DFT results

compound & system & functional & remark & result \\
\hline
(2×1) Si(001) with H termination everywhere else & band of the Ge-Si stretch of SiH3 bonded to Ge (mixed with the motion of the slab's own bonds; one mode per cell) at the reacting site after the step SiH4(g) → SiH3* + H* (at the two atoms of one dimer (bare Si and bare Ge)), cell area 2.4 nm² & PBEsol & not checked against measurements; the product may have lower forms & infrared intensity (per cell, field normal to the surface) 0.0 km/mol \\
Q³ α-cristobalite SiO$_2$(101) surface (4.9 SiOH nm⁻²) & band of the Si-H stretch of SiH3 bonded to O (the higher in wavenumber of 2 such; 2 modes per cell) at the reacting site before the step O-SiH3* + H2O → O-SiH2(OH)* + H2 (earlier: SiH3(NiPr2) binds at O-H and loses NiPr2 as HNiPr2), cell area 1.6 nm² & PBEsol & not checked against measurements; rough, from few k-points & infrared intensity (per cell, summed over both in-plane directions) 140 km/mol \\